Computed values

Crystal	Case	Functional	Remark	Adsorption energy before reaction (negative if bound) [eV]	Reaction energy (from the separated reactants to the product) [eV]
β-Si3N4(0001) with OH and NH coverages of 6.0 and 6.0 nm⁻²	etch step (*N)2(*NH)Si(OH) + HCl(g) → (*N)(*NH)SiCl(OH) + *NH (HCl breaking the Si-N back bond (to *N)), simulation box with 1.50 nm² in-plane area	HSE06-D3(BJ)//r2SCAN+rVV10 with a CCSD(T) cluster correction	not checked against measurements; the surface is metastable, as it has a lower form	-0.33	0.56
adsorbate-free wurtzite-type ZnO(10-10)	etch step CH3F(g) → CH3 (on 1 O) + F (on 2 Zn) (CH3F breaking its C-F bond), simulation box with 1.34 nm² in-plane area	rev-vdW-DF2//r2SCAN+rVV10	not checked against measurements	-0.47	-1.37